Relaxed structures from a DFT study of H2 adsorbed on Si-terminated Mo3Si(110) precovered with 17.7 H per nm²

They can include metastable forms and reference structures, such as a clean host or a free molecule. Learned potentials proposed many of the starting structures, and made any amorphous part.

A slab (H26Mo48Si24), relaxed in rev-vdW-DF2 with the first 32 atoms held:
98
Lattice="11.9807 0 0 -3.9936 11.2955 0 0 0 22.5" pbc="T T F"
Si 5.99 0 6
Si 9.984 1.412 6
Si 1.997 2.824 6
Si 5.99 4.236 6
Si -1.997 5.648 6
Si 1.997 7.06 6
Si 5.99 8.472 6
Si -1.997 9.884 6
Mo 0.499 0.706 6.865
Mo 3.494 0.706 6.865
Mo -0.499 3.53 6.865
Mo 8.486 3.53 6.865
Mo 4.493 6.354 6.865
Mo 7.488 6.354 6.865
Mo 0.499 9.178 6.865
Mo 3.494 9.178 6.865
Mo 7.987 0.706 7.729
Mo 5.99 2.118 7.729
Mo 3.994 3.53 7.729
Mo 1.997 4.942 7.729
Mo 0 6.354 7.729
Mo -1.997 7.766 7.729
Mo 7.987 9.178 7.729
Mo 5.99 10.589 7.729
Mo 1.498 2.118 8.594
Mo 10.483 2.118 8.594
Mo 6.489 4.942 8.594
Mo 9.485 4.942 8.594
Mo 2.496 7.766 8.594
Mo 5.491 7.766 8.594
Mo -1.498 10.589 8.594
Mo 1.498 10.589 8.594
Si 4.002 1.424 9.411
Si 7.982 2.816 9.418
Si -0.003 4.239 9.393
Si 3.994 5.651 9.393
Si 7.989 7.065 9.443
Si -0.005 8.469 9.438
Si 4 9.881 9.416
Si 7.985 11.29 9.455
Mo 6.516 0.737 10.307
Mo 9.462 0.662 10.31
Mo 5.469 3.49 10.3
Mo 2.529 3.579 10.325
Mo 1.466 6.313 10.326
Mo -1.478 6.402 10.291
Mo -2.527 9.138 10.302
Mo 6.517 9.217 10.311
Mo 2.013 0.738 11.129
Mo 0.019 2.143 11.126
Mo 9.985 3.528 11.135
Mo 5.979 6.335 11.148
Mo 3.98 7.75 11.139
Mo 2.003 9.181 11.137
Mo 0.017 10.597 11.138
Mo 7.98 4.939 11.151
Mo 4.429 2.003 12.074
Mo 7.549 2.225 12.084
Mo 0.416 4.846 12.06
Mo 3.573 5.024 12.058
Mo -0.455 7.868 12.122
Mo 4.419 10.48 12.093
Mo 7.554 10.675 12.146
Mo 8.42 7.66 12.152
H 3.336 0.472 12.542
H 0.645 0.94 12.512
H -0.664 3.261 12.538
H 8.67 3.739 12.545
H 4.642 6.604 12.538
H 3.323 8.932 12.542
H 0.638 9.414 12.534
H 7.316 6.126 12.553
Si -1.914 5.698 12.818
Si -2.063 9.846 12.797
Si 6.132 0.182 12.897
Si 9.831 1.272 12.853
Si 2.201 3.009 12.915
Si 5.902 4.054 12.868
Si 1.762 6.877 12.919
Si 6.075 8.574 12.853
H -1.976 7.709 13.26
H 3.19 4.455 13.687
H 0.764 5.348 13.709
H 4.418 2.1 13.806
H 7.457 2.104 13.811
H -0.049 7.786 13.81
H 4.511 10.663 13.813
H 8.213 7.721 13.869
H 7.91 10.471 13.982
H 7.251 11.009 13.972
H 10.181 1.741 14.235
H 5.702 8.143 14.24
H -1.723 10.188 14.217
H 1.739 2.628 14.285
H 6.11 4.544 14.27
H 9.807 5.345 14.251
H 2.309 7.205 14.27
H 1.803 11.007 14.278

A slab (H26Mo48Si24), relaxed in rev-vdW-DF2 with the first 32 atoms held:
98
Lattice="11.9807 0 0 -3.9936 11.2955 0 0 0 22.5" pbc="T T F"
Si 5.99 0 6
Si 9.984 1.412 6
Si 1.997 2.824 6
Si 5.99 4.236 6
Si -1.997 5.648 6
Si 1.997 7.06 6
Si 5.99 8.472 6
Si -1.997 9.884 6
Mo 0.499 0.706 6.865
Mo 3.494 0.706 6.865
Mo -0.499 3.53 6.865
Mo 8.486 3.53 6.865
Mo 4.493 6.354 6.865
Mo 7.488 6.354 6.865
Mo 0.499 9.178 6.865
Mo 3.494 9.178 6.865
Mo 7.987 0.706 7.729
Mo 5.99 2.118 7.729
Mo 3.994 3.53 7.729
Mo 1.997 4.942 7.729
Mo 0 6.354 7.729
Mo -1.997 7.766 7.729
Mo 7.987 9.178 7.729
Mo 5.99 10.589 7.729
Mo 1.498 2.118 8.594
Mo 10.483 2.118 8.594
Mo 6.489 4.942 8.594
Mo 9.485 4.942 8.594
Mo 2.496 7.766 8.594
Mo 5.491 7.766 8.594
Mo -1.498 10.589 8.594
Mo 1.498 10.589 8.594
Si 4.001 1.413 9.413
Si 7.989 2.819 9.412
Si 0 4.245 9.411
Si 3.989 5.635 9.417
Si 7.984 7.06 9.413
Si -0.006 8.473 9.394
Si 3.999 9.886 9.456
Si 7.979 11.289 9.454
Mo 6.521 0.739 10.31
Mo 9.452 0.661 10.311
Mo 5.467 3.49 10.305
Mo 2.518 3.565 10.302
Mo 1.473 6.308 10.295
Mo -1.473 6.394 10.335
Mo -2.54 9.138 10.301
Mo 6.52 9.22 10.315
Mo 2.002 0.719 11.134
Mo 0.01 2.131 11.133
Mo 9.982 3.537 11.133
Mo 7.986 4.937 11.132
Mo 5.988 6.34 11.137
Mo 3.98 7.745 11.137
Mo 1.979 9.151 11.135
Mo -0.008 10.577 11.142
Mo 4.402 2.023 12.076
Mo 7.559 2.225 12.091
Mo 0.434 4.83 12.07
Mo 3.565 5.037 12.085
Mo 8.403 7.656 12.083
Mo -0.418 7.849 12.063
Mo 4.432 10.492 12.148
Mo 7.543 10.681 12.157
H 3.33 0.469 12.541
H 0.648 0.934 12.521
H -0.664 3.307 12.536
H 8.653 3.77 12.541
H 7.323 6.109 12.538
H 4.665 6.564 12.542
H 3.328 8.956 12.517
H 0.678 9.427 12.543
Si 6.058 0.184 12.846
Si 9.886 1.337 12.825
Si 6.077 8.543 12.828
Si -2.086 9.73 12.817
Si 2.12 3.004 12.893
Si 5.849 4.041 12.894
Si -1.827 5.871 12.94
Si 1.918 6.861 12.863
H -0.832 7.281 13.688
H 7.41 2.071 13.81
H 4.524 2.172 13.799
H 0.483 4.943 13.799
H 3.467 4.934 13.812
H 8.529 7.742 13.809
H 4.713 10.215 13.985
H 7.99 10.51 13.972
H 3.987 10.664 13.966
H 7.259 10.953 13.992
H 10.216 1.787 14.223
H 5.747 8.094 14.226
H -1.711 10.103 14.224
H 1.746 11.008 14.235
H 1.791 2.536 14.277
H 6.187 4.509 14.275
H 9.797 5.375 14.301
H 2.111 7.369 14.262

A slab (H26Mo48Si24), relaxed in rev-vdW-DF2 with the first 32 atoms held:
98
Lattice="11.9807 0 0 -3.9936 11.2955 0 0 0 22.5" pbc="T T F"
Si 5.99 0 6
Si 9.984 1.412 6
Si 1.997 2.824 6
Si 5.99 4.236 6
Si -1.997 5.648 6
Si 1.997 7.06 6
Si 5.99 8.472 6
Si -1.997 9.884 6
Mo 0.499 0.706 6.865
Mo 3.494 0.706 6.865
Mo -0.499 3.53 6.865
Mo 8.486 3.53 6.865
Mo 4.493 6.354 6.865
Mo 7.488 6.354 6.865
Mo 0.499 9.178 6.865
Mo 3.494 9.178 6.865
Mo 7.987 0.706 7.729
Mo 5.99 2.118 7.729
Mo 3.994 3.53 7.729
Mo 1.997 4.942 7.729
Mo 0 6.354 7.729
Mo -1.997 7.766 7.729
Mo 7.987 9.178 7.729
Mo 5.99 10.589 7.729
Mo 1.498 2.118 8.594
Mo 10.483 2.118 8.594
Mo 6.489 4.942 8.594
Mo 9.485 4.942 8.594
Mo 2.496 7.766 8.594
Mo 5.491 7.766 8.594
Mo -1.498 10.589 8.594
Mo 1.498 10.589 8.594
Si 3.993 1.411 9.391
Si 7.988 2.824 9.391
Si 3.989 5.641 9.42
Si 7.989 7.06 9.418
Si -0.002 8.471 9.417
Si 3.998 9.889 9.42
Si 0.004 4.248 9.454
Si 7.982 11.283 9.455
Mo 6.524 0.748 10.325
Mo 9.461 0.657 10.299
Mo 5.456 3.489 10.323
Mo 2.519 3.579 10.299
Mo 1.468 6.314 10.306
Mo -1.472 6.391 10.309
Mo -2.522 9.139 10.308
Mo 6.519 9.217 10.307
Mo 2.012 0.721 11.136
Mo 0 2.117 11.133
Mo 9.969 3.515 11.136
Mo 7.971 4.927 11.137
Mo 5.989 6.348 11.133
Mo 3.994 7.766 11.132
Mo 1.998 9.182 11.133
Mo 0.016 10.604 11.137
Mo 4.419 2.024 12.059
Mo 7.561 2.213 12.058
Mo 0.442 4.861 12.149
Mo 3.556 5.061 12.086
Mo 8.393 7.667 12.088
Mo -0.406 7.864 12.088
Mo 4.432 10.471 12.085
Mo 7.547 10.67 12.15
H 3.322 0.454 12.542
H 0.663 0.913 12.519
H -0.664 3.324 12.519
H 8.662 3.782 12.542
H 7.327 6.108 12.538
H 4.647 6.591 12.533
H 3.34 8.942 12.532
H 0.661 9.424 12.538
Si 9.881 1.279 12.824
Si 2.1 2.957 12.826
Si 6.197 0.188 12.914
Si 5.783 4.05 12.912
Si -1.923 5.837 12.852
Si 1.917 6.954 12.859
Si 6.071 8.578 12.86
Si -2.072 9.694 12.851
H 7.188 1.674 13.693
H 4.781 2.545 13.7
H 3.583 4.954 13.818
H -0.53 7.739 13.812
H 8.514 7.779 13.813
H 4.411 10.58 13.816
H 0.745 4.55 13.975
H 0.037 5.028 13.975
H 7.959 10.509 13.974
H 7.244 10.977 13.977
H 10.118 1.759 14.23
H 1.859 2.478 14.232
H 9.735 5.356 14.236
H 2.245 7.416 14.248
H 5.74 8.118 14.25
H -1.745 10.175 14.235
H 6.243 4.42 14.286
H 1.747 11.105 14.286

A slab (H26Mo48Si24), relaxed in rev-vdW-DF2 with the first 32 atoms held:
98
Lattice="11.9807 0 0 -3.9936 11.2955 0 0 0 22.5" pbc="T T F"
Si 5.99 0 6
Si 9.984 1.412 6
Si 1.997 2.824 6
Si 5.99 4.236 6
Si -1.997 5.648 6
Si 1.997 7.06 6
Si 5.99 8.472 6
Si -1.997 9.884 6
Mo 0.499 0.706 6.865
Mo 3.494 0.706 6.865
Mo -0.499 3.53 6.865
Mo 8.486 3.53 6.865
Mo 4.493 6.354 6.865
Mo 7.488 6.354 6.865
Mo 0.499 9.178 6.865
Mo 3.494 9.178 6.865
Mo 7.987 0.706 7.729
Mo 5.99 2.118 7.729
Mo 3.994 3.53 7.729
Mo 1.997 4.942 7.729
Mo 0 6.354 7.729
Mo -1.997 7.766 7.729
Mo 7.987 9.178 7.729
Mo 5.99 10.589 7.729
Mo 1.498 2.118 8.594
Mo 10.483 2.118 8.594
Mo 6.489 4.942 8.594
Mo 9.485 4.942 8.594
Mo 2.496 7.766 8.594
Mo 5.491 7.766 8.594
Mo -1.498 10.589 8.594
Mo 1.498 10.589 8.594
Si 0.001 0.002 9.415
Si 3.998 1.419 9.402
Si 7.988 2.825 9.415
Si 0.005 4.243 9.402
Si 3.995 5.649 9.416
Si 7.992 7.066 9.402
Si 0.001 8.473 9.416
Si 3.998 9.89 9.402
Mo 9.464 0.677 10.336
Mo 6.524 0.754 10.293
Mo 5.471 3.501 10.336
Mo 2.53 3.578 10.293
Mo 1.477 6.325 10.336
Mo -1.464 6.402 10.293
Mo -2.516 9.149 10.336
Mo 6.524 9.226 10.292
Mo 2.012 0.724 11.138
Mo 0.011 2.139 11.138
Mo 10 3.548 11.138
Mo 7.999 4.963 11.138
Mo 6.006 6.372 11.138
Mo 4.005 7.787 11.138
Mo 2.013 9.196 11.138
Mo 0.011 10.611 11.138
Mo 4.427 2.024 12.081
Mo 7.571 2.236 12.062
Mo 0.433 4.848 12.081
Mo 3.577 5.059 12.062
Mo 8.42 7.672 12.081
Mo -0.416 7.883 12.063
Mo 4.427 10.496 12.08
Mo 7.571 10.707 12.06
H 3.322 0.462 12.546
H 0.665 0.942 12.526
H -0.671 3.286 12.546
H 8.652 3.766 12.527
H 7.316 6.11 12.546
H 4.659 6.589 12.527
H 3.321 8.933 12.546
H 0.666 9.413 12.527
Si 6.107 0.166 12.842
Si 2.114 2.99 12.843
Si -1.879 5.814 12.843
Si 6.108 8.638 12.841
Si 9.816 1.179 12.949
Si -2.162 9.649 12.949
Si 5.823 4.001 12.95
Si 1.83 6.824 12.95
H 4.796 2.547 13.726
H 0.804 5.372 13.725
H 8.789 8.197 13.725
H 4.801 11.022 13.724
H 7.536 2.177 13.795
H 3.539 5.002 13.794
H -0.457 7.827 13.795
H 7.529 10.645 13.79
H 10.177 1.672 14.311
H 1.825 2.582 14.258
H 6.178 4.499 14.311
H 9.813 5.406 14.258
H 2.184 7.324 14.311
H 5.82 8.235 14.259
H -1.816 10.15 14.312
H 1.827 11.053 14.258
H 7.621 10.847 16.115
H 7.67 10.949 16.858

A slab (H26Mo48Si24), relaxed in rev-vdW-DF2 with the first 32 atoms held:
98
Lattice="11.9807 0 0 -3.9936 11.2955 0 0 0 22.5" pbc="T T F"
Si 5.99 0 6
Si 9.984 1.412 6
Si 1.997 2.824 6
Si 5.99 4.236 6
Si -1.997 5.648 6
Si 1.997 7.06 6
Si 5.99 8.472 6
Si -1.997 9.884 6
Mo 0.499 0.706 6.865
Mo 3.494 0.706 6.865
Mo -0.499 3.53 6.865
Mo 8.486 3.53 6.865
Mo 4.493 6.354 6.865
Mo 7.488 6.354 6.865
Mo 0.499 9.178 6.865
Mo 3.494 9.178 6.865
Mo 7.987 0.706 7.729
Mo 5.99 2.118 7.729
Mo 3.994 3.53 7.729
Mo 1.997 4.942 7.729
Mo 0 6.354 7.729
Mo -1.997 7.766 7.729
Mo 7.987 9.178 7.729
Mo 5.99 10.59 7.729
Mo 1.498 2.118 8.594
Mo 10.483 2.118 8.594
Mo 6.49 4.942 8.594
Mo 9.485 4.942 8.594
Mo 2.496 7.766 8.594
Mo 5.491 7.766 8.594
Mo -1.498 10.59 8.594
Mo 1.498 10.59 8.594
Si 0.001 0.002 9.415
Si 3.999 1.419 9.403
Si 7.988 2.825 9.415
Si 0.005 4.243 9.401
Si 3.995 5.65 9.415
Si 7.992 7.067 9.402
Si 0.001 8.474 9.415
Si 3.998 9.891 9.402
Mo 9.465 0.677 10.337
Mo 6.523 0.754 10.293
Mo 5.471 3.501 10.334
Mo 2.53 3.578 10.293
Mo 1.477 6.325 10.337
Mo -1.464 6.402 10.292
Mo -2.516 9.149 10.336
Mo 6.524 9.226 10.293
Mo 2.012 0.724 11.138
Mo 0.012 2.139 11.137
Mo 10 3.548 11.138
Mo 7.999 4.963 11.138
Mo 6.006 6.372 11.138
Mo 4.005 7.787 11.138
Mo 2.013 9.196 11.137
Mo 0.011 10.61 11.138
Mo 4.426 2.024 12.082
Mo 7.571 2.236 12.063
Mo 0.433 4.849 12.079
Mo 3.578 5.059 12.062
Mo 8.42 7.672 12.08
Mo -0.416 7.883 12.062
Mo 4.427 10.496 12.08
Mo 7.571 10.707 12.062
H 3.322 0.463 12.547
H 0.665 0.942 12.527
H -0.671 3.285 12.545
H 8.653 3.765 12.527
H 7.315 6.11 12.546
H 4.659 6.59 12.527
H 3.321 8.934 12.545
H 0.666 9.412 12.527
Si 6.106 0.169 12.843
Si 2.117 2.99 12.843
Si -1.88 5.814 12.842
Si 6.108 8.637 12.842
Si 5.826 4.003 12.946
Si -2.164 9.648 12.95
Si 9.817 1.177 12.95
Si 1.831 6.824 12.95
H 4.783 2.529 13.732
H 0.807 5.378 13.722
H 8.791 8.196 13.725
H 4.802 11.025 13.722
H 7.53 2.176 13.795
H 3.535 5 13.795
H -0.456 7.826 13.794
H 7.53 10.65 13.794
H 10.172 1.677 14.311
H 1.817 2.589 14.257
H 6.176 4.498 14.31
H 9.814 5.406 14.258
H 2.183 7.325 14.311
H 5.819 8.231 14.258
H -1.812 10.145 14.311
H 1.835 11.047 14.257
H 3.71 1.004 15.767
H 3.406 0.61 16.331

A slab (H26Mo48Si24), relaxed in rev-vdW-DF2 with the first 32 atoms held:
98
Lattice="11.9807 0 0 -3.9936 11.2955 0 0 0 22.5" pbc="T T F"
Si 5.99 0 6
Si 9.984 1.412 6
Si 1.997 2.824 6
Si 5.99 4.236 6
Si -1.997 5.648 6
Si 1.997 7.06 6
Si 5.99 8.472 6
Si -1.997 9.884 6
Mo 0.499 0.706 6.865
Mo 3.494 0.706 6.865
Mo -0.499 3.53 6.865
Mo 8.486 3.53 6.865
Mo 4.493 6.354 6.865
Mo 7.488 6.354 6.865
Mo 0.499 9.178 6.865
Mo 3.494 9.178 6.865
Mo 7.987 0.706 7.729
Mo 5.99 2.118 7.729
Mo 3.994 3.53 7.729
Mo 1.997 4.942 7.729
Mo 0 6.354 7.729
Mo -1.997 7.766 7.729
Mo 7.987 9.178 7.729
Mo 5.99 10.589 7.729
Mo 1.498 2.118 8.594
Mo 10.483 2.118 8.594
Mo 6.489 4.942 8.594
Mo 9.485 4.942 8.594
Mo 2.496 7.766 8.594
Mo 5.491 7.766 8.594
Mo -1.498 10.589 8.594
Mo 1.498 10.589 8.594
Si 3.991 1.405 9.399
Si 7.986 2.825 9.392
Si 0.001 4.244 9.423
Si 3.985 5.632 9.423
Si 7.985 7.063 9.418
Si -0.003 8.474 9.402
Si 3.997 9.882 9.443
Si 11.978 0 9.451
Mo 6.511 0.743 10.328
Mo 9.433 0.661 10.291
Mo 5.457 3.486 10.328
Mo 2.509 3.561 10.299
Mo 1.478 6.315 10.297
Mo -1.477 6.391 10.332
Mo -2.528 9.124 10.294
Mo 6.525 9.235 10.33
Mo -0.007 2.11 11.146
Mo 9.973 3.536 11.13
Mo 7.977 4.935 11.122
Mo 5.988 6.338 11.121
Mo 3.99 7.761 11.142
Mo 1.99 9.166 11.139
Mo 0.002 10.588 11.145
Mo 1.991 0.706 11.154
Mo 4.397 2.035 12.058
Mo 7.555 2.231 12.062
Mo 0.427 4.83 12.077
Mo 3.558 5.046 12.077
Mo 8.397 7.674 12.1
Mo -0.412 7.851 12.074
Mo 4.456 10.488 12.133
Mo 7.508 10.642 12.123
H 3.344 0.447 12.539
H 0.653 0.917 12.519
H -0.68 3.314 12.538
H 8.641 3.805 12.536
H 7.353 6.101 12.529
H 4.657 6.557 12.532
H 3.352 8.942 12.531
H 0.695 9.417 12.546
Si 9.868 1.381 12.784
Si -2.066 9.709 12.808
Si 6.215 0.186 12.912
Si 2.074 3.001 12.869
Si 5.768 4.028 12.938
Si -1.798 5.878 12.948
Si 1.906 6.86 12.876
Si 6.083 8.447 12.859
H 5.9 10.285 13.289
H 7.248 1.789 13.728
H 4.786 2.587 13.694
H -0.793 7.344 13.722
H 0.422 4.89 13.811
H 3.585 5.005 13.811
H 8.512 7.71 13.829
H 3.913 10.664 13.78
H 10.201 1.689 14.216
H -1.792 10.152 14.217
H 1.856 2.503 14.268
H 6.23 4.44 14.298
H 9.777 5.392 14.299
H 2.128 7.378 14.265
H 5.669 8.087 14.253
H 1.665 11.163 14.262
H 7.854 10.513 14.619
H 7.591 11.231 14.638

A slab (H26Mo48Si24), relaxed in rev-vdW-DF2 with the first 32 atoms held:
98
Lattice="11.9807 0 0 -3.9936 11.2955 0 0 0 22.5" pbc="T T F"
Si 5.99 0 6
Si 9.984 1.412 6
Si 1.997 2.824 6
Si 5.99 4.236 6
Si -1.997 5.648 6
Si 1.997 7.06 6
Si 5.99 8.472 6
Si -1.997 9.884 6
Mo 0.499 0.706 6.865
Mo 3.494 0.706 6.865
Mo -0.499 3.53 6.865
Mo 8.486 3.53 6.865
Mo 4.493 6.354 6.865
Mo 7.488 6.354 6.865
Mo 0.499 9.178 6.865
Mo 3.494 9.178 6.865
Mo 7.987 0.706 7.729
Mo 5.99 2.118 7.729
Mo 3.994 3.53 7.729
Mo 1.997 4.942 7.729
Mo 0 6.354 7.729
Mo -1.997 7.766 7.729
Mo 7.987 9.178 7.729
Mo 5.99 10.589 7.729
Mo 1.498 2.118 8.594
Mo 10.483 2.118 8.594
Mo 6.489 4.942 8.594
Mo 9.485 4.942 8.594
Mo 2.496 7.766 8.594
Mo 5.491 7.766 8.594
Mo -1.498 10.589 8.594
Mo 1.498 10.589 8.594
Si 0.003 0.005 9.431
Si 4.005 1.425 9.426
Si 7.981 2.821 9.423
Si -0.003 4.238 9.398
Si 3.993 5.65 9.407
Si 7.994 7.063 9.442
Si 0.005 8.47 9.441
Si 3.992 9.879 9.398
Mo 6.51 0.747 10.304
Mo 9.435 0.664 10.321
Mo 5.472 3.5 10.308
Mo 2.529 3.573 10.31
Mo 1.478 6.318 10.338
Mo -1.469 6.399 10.293
Mo -2.508 9.114 10.288
Mo 6.533 9.222 10.311
Mo 2.006 0.723 11.132
Mo 0.009 2.127 11.127
Mo 9.984 3.527 11.136
Mo 5.991 6.354 11.147
Mo 4.003 7.776 11.137
Mo 2.023 9.196 11.143
Mo 7.985 4.953 11.151
Mo 0.017 10.595 11.151
Mo 7.543 10.626 12.004
Mo 4.425 2.011 12.09
Mo 7.554 2.239 12.09
Mo 0.422 4.84 12.062
Mo 3.577 5.03 12.068
Mo -0.451 7.875 12.128
Mo 4.464 10.494 12.086
Mo 8.42 7.681 12.169
H 3.321 0.49 12.543
H 0.637 0.935 12.487
H -0.664 3.257 12.532
H 8.645 3.769 12.548
H 4.64 6.604 12.535
H 3.319 8.939 12.542
H 0.67 9.4 12.538
H 7.336 6.131 12.561
Si -1.904 5.702 12.812
Si -2.076 9.833 12.792
Si 6.08 0.206 12.869
Si 9.785 1.271 12.868
Si 2.181 2.996 12.887
Si 5.874 4.058 12.891
Si 1.775 6.85 12.944
Si 6.113 8.568 12.884
H -1.969 7.828 13.271
H 0.787 5.374 13.705
H 4.863 11.06 13.703
H 4.438 2.077 13.822
H 7.566 2.159 13.823
H 3.346 4.697 13.76
H -0.055 7.776 13.815
H 8.229 7.696 13.889
H 10.36 1.567 14.218
H 9.811 5.358 14.246
H 5.64 8.162 14.25
H -1.868 10.244 14.22
H 1.737 2.646 14.272
H 6.154 4.551 14.277
H 2.288 7.246 14.288
H 1.926 10.958 14.257
H 7.66 10.217 15.482
H 7.111 10.715 15.615

A slab (H24Mo48Si24), relaxed in rev-vdW-DF2 with the first 32 atoms held:
96
Lattice="11.9807 0 0 -3.9936 11.2955 0 0 0 22.5" pbc="T T F"
Si 5.99 0 6
Si 9.984 1.412 6
Si 1.997 2.824 6
Si 5.99 4.236 6
Si -1.997 5.648 6
Si 1.997 7.06 6
Si 5.99 8.472 6
Si -1.997 9.884 6
Mo 0.499 0.706 6.865
Mo 3.494 0.706 6.865
Mo -0.499 3.53 6.865
Mo 8.486 3.53 6.865
Mo 4.493 6.354 6.865
Mo 7.488 6.354 6.865
Mo 0.499 9.178 6.865
Mo 3.494 9.178 6.865
Mo 7.987 0.706 7.729
Mo 5.99 2.118 7.729
Mo 3.994 3.53 7.729
Mo 1.997 4.942 7.729
Mo 0 6.354 7.729
Mo -1.997 7.766 7.729
Mo 7.987 9.178 7.729
Mo 5.99 10.589 7.729
Mo 1.498 2.118 8.594
Mo 10.483 2.118 8.594
Mo 6.489 4.942 8.594
Mo 9.485 4.942 8.594
Mo 2.496 7.766 8.594
Mo 5.491 7.766 8.594
Mo -1.498 10.589 8.594
Mo 1.498 10.589 8.594
Si 0.001 0.002 9.432
Si 4.001 1.423 9.419
Si 7.979 2.821 9.425
Si -0.005 4.236 9.395
Si 3.994 5.651 9.397
Si 7.992 7.061 9.443
Si 0.003 8.468 9.439
Si 3.993 9.882 9.414
Mo 6.509 0.738 10.308
Mo 9.432 0.67 10.299
Mo 5.472 3.492 10.303
Mo 2.529 3.575 10.329
Mo 1.469 6.313 10.33
Mo -1.47 6.399 10.298
Mo -2.51 9.112 10.285
Mo 6.523 9.218 10.319
Mo 2.003 0.721 11.125
Mo 0.01 2.127 11.124
Mo 9.983 3.524 11.144
Mo 5.983 6.345 11.147
Mo 3.99 7.758 11.138
Mo 2.009 9.181 11.142
Mo 0.013 10.591 11.147
Mo 7.984 4.948 11.153
Mo 7.53 10.632 12.011
Mo 4.432 2.002 12.078
Mo 7.561 2.226 12.098
Mo 0.419 4.842 12.057
Mo 3.579 5.023 12.059
Mo -0.459 7.874 12.133
Mo 4.45 10.485 12.102
Mo 8.412 7.681 12.165
H 3.33 0.485 12.537
H 0.641 0.933 12.483
H -0.655 3.255 12.534
H 4.649 6.608 12.537
H 3.331 8.945 12.543
H 0.657 9.406 12.542
H 8.65 3.761 12.552
H 7.323 6.138 12.555
Si 9.814 1.26 12.845
Si -1.911 5.703 12.815
Si -2.09 9.835 12.792
Si 6.123 0.183 12.889
Si 2.208 3.008 12.917
Si 5.903 4.046 12.875
Si 1.76 6.871 12.922
Si 6.1 8.595 12.909
H -1.978 7.902 13.271
H 3.187 4.456 13.684
H 0.767 5.353 13.705
H 4.402 2.086 13.81
H 7.516 2.152 13.828
H -0.049 7.751 13.816
H 4.546 10.742 13.813
H 8.235 7.662 13.886
H 10.356 1.54 14.216
H 9.809 5.359 14.25
H -1.882 10.255 14.217
H 1.734 2.63 14.282
H 6.108 4.558 14.27
H 2.311 7.201 14.271
H 5.663 8.105 14.257
H 1.828 10.985 14.27
